Computed values

We ran DFT-PBEsol on ordered NbSn1.5Ge0.5 (Fdd2) and found that its V/N is 20.9 Å3/atom. When TaPtSe3Te (Cm) is calculated with SCAN+rVV10, the V/N is 23.6 Å3/atom. We ran DFT-r2SCAN on Ba3Bi2C7 (I4/mmm) and found that its V/N is 19.9 Å3/atom. When Ga2SiSe (Fdd2) is calculated with vdW-DF-cx, the V/N is 23.8 Å3/atom. When δ-VN (pressurized to 4 GPa) is calculated with PBEsol+DMFT, the calculated bandgap is 0.00 eV. Experimentally, VN (NaCl type, Fm-3m) at ambient pressure has a band gap of 0 eV (a metal, no gap). We ran DFT-HSE06 on CuFePb (P4/nmm) (at the lattice parameters of CuFeSb) and found that its calculated bandgap is 0.00 eV. When KBiSTe (Cm) is calculated with PET-OMAD-S+D3(BJ) (machine-learned potential), the K_0 is 27 GPa. When Ca3Au2Cd2Sb4 (P-3m1) is calculated with DFT-HSE06 (remark: doubtful: it includes the strain energy of another functional's geometry), the formation enthalpy is -0.74 eV/atom. We ran DFT-HSE06 on CuGaSTe (Cc) and found that its CBM effective mass is 0.14 m_0. When Nb2W3S2Se8 (P3m1) is calculated with DFT-HSE06 (remark: doubtful: it includes the strain energy of another functional's geometry), the formation enthalpy is -0.57 eV/atom. We ran r2SCAN+D3(BJ) on TiSn2Pt2Se10 (C2/m) (pressurized to 6 GPa) and found that its near-Fermi-level density of states (DOS, window half-width ≈ 0.4 eV) is 0.185 states/eV per atom. We ran DFT-HSE06 on β-Zn2V2O7 (C2/m) (+3.6% shear strain between [010] and [100]) and found that its avg. NN distance r_NN is 1.746 Å, its d_min(O–first shell) is 1.657 Å and its d_max from O to its first coordination shell is 1.740 Å. We ran DFT-PBEsol on Pb2CdSnTe4 (R-3m) and found that its minimum optical phonon frequency ω_min at the Γ point (imaginary modes negative) is 40.73 cm^-1. When Hg2Be2SeTe3 (P3m1) is calculated with LAK, the V/N is 28.8 Å3/atom. We ran DFT-r2SCAN on Be8CoIrAl2 (P-4m2) (remark: doubtful) and found that its CBM effective mass is 0.37 m_0. When Ag2CaSiS4 (Pmn2_1) (biaxially strained by -1.5% in the (001) plane) is calculated with DFT-r2SCAN, the absorption edge at α = 10 μm⁻¹ is 3.499 eV, the reflectance at 589 nm is 18.44 %, the refractive index at 589 nm is 2.505, the k (589 nm) is 0.000, the refractive index at 193 nm is 2.089 and the k (193 nm) is 1.394.